compound	space group	theory	remark	result	experimental value
NaErWMoO8	I-4	HSE06 hybrid DFT	4f levels left out	calculated lowest direct bandgap 4.75 eV; calculated band gap with SOC 4.71 eV; calculated lowest direct energy gap with spin–orbit effects 4.73 eV	-
LaS2H2Br	#11	r2SCAN meta-GGA	-	unsigned quadrupole coupling constant (QCC) of Br 48.0 MHz; highest ν_NQR(Br) 26.6 MHz	-
BaAg2Ta2O7	I4/mmm	r2SCAN meta-GGA	-	electron occupation of the 2p subshell per oxygen atom 5.0; DOS-weighted average of E − E_VBM over occupied O 2p states -2.64 eV	-
ZnAuSc3	#63	r2SCAN meta-GGA	-	shortest Sc–Zn distance 2.86 Å; shortest Sc–Au distance 2.90 Å	-
Pd4TiZrHfAs4	#6	r2SCAN meta-GGA	-	stiffness matrix element C11 183 GPa; stiffness matrix element C12 107 GPa; stiffness matrix element C13 90.8 GPa; stiffness matrix element C22 196 GPa; stiffness matrix element C23 110 GPa; stiffness matrix element C33 249 GPa	-
LiBaBS3	P21/c	r2SCAN meta-GGA	-	mean Bader effective charge QB of Li 0.89 e; mean Bader effective charge QB of Ba 1.55 e; mean Bader effective charge QB of B 1.75 e; mean Bader effective charge QB of S -1.39 e	-
RuSr2BaO6	#14	r2SCAN meta-GGA	-	maximum ρλ over the transport axes 245 ×10⁻¹⁶ Ω m²; spin polarization of the current 100 %	-
Al4Zn3CuCa2	#115	r2SCAN meta-GGA	-	mean Bader effective charge QB of Ca 1.38 e; mean Bader effective charge QB of Cu -1.26 e; mean Bader effective charge QB of Zn -1.51 e; mean Bader effective charge QB of Al 0.76 e	-
HfSrAs2	#160	r2SCAN+rVV10	-	DOS at the Fermi level 0.13 per eV per atom	-
cubic potassium bromoplatinate	-	r2SCAN+rVV10	-	formation energy per atom -1.14 eV per atom	formation enthalpy -1040 kJ/mol (single crystal, 298 K)
Sc4Ni2IrCu	R-3m	r2SCAN meta-GGA	-	stiffness matrix element C11 199 GPa; stiffness matrix element C12 86.4 GPa; stiffness matrix element C13 83.2 GPa; stiffness matrix element C33 197 GPa; stiffness matrix element C44 55.3 GPa; stiffness matrix element C14 -1.7 GPa	-
Sn2ZnBa	#63	r2SCAN meta-GGA	-	Fermi-level DOS projected onto Ba 5d orbitals (per eV per Ba atom) 0.23; Fermi-level DOS projected onto Zn 3d orbitals (per eV per Zn atom) 0.008; Fermi-level DOS projected onto Sn 5s orbitals (per eV per Sn atom) 0.039; Fermi-level DOS projected onto Sn 5p orbitals (per eV per Sn atom) 0.29	-
TiCr3Na3S8	#166	r2SCAN meta-GGA	-	mean Cr spin magnetic moment including the spin polarization it induces 3 μB	-
potassium cyanide (KCN)	#9	r2SCAN meta-GGA	-	Vzz(N) -9.32 ×10²¹ V/m²; N quadrupolar asymmetry parameter ηQ 0.02; unsigned quadrupole coupling constant (QCC) of N 4.61 MHz; highest ν_NQR(N) 3.48 MHz	-
BaAlGe3	Fmm2	r2SCAN meta-GGA	-	formation energy per atom -0.33 eV per atom	-
AgPbSe2O6	#15	r2SCAN meta-GGA	-	mean Bader effective charge QB of Ag 1.03 e; mean Bader effective charge QB of Pb 1.55 e; mean Bader effective charge QB of Se 2.02 e; mean Bader effective charge QB of O -1.10 e	-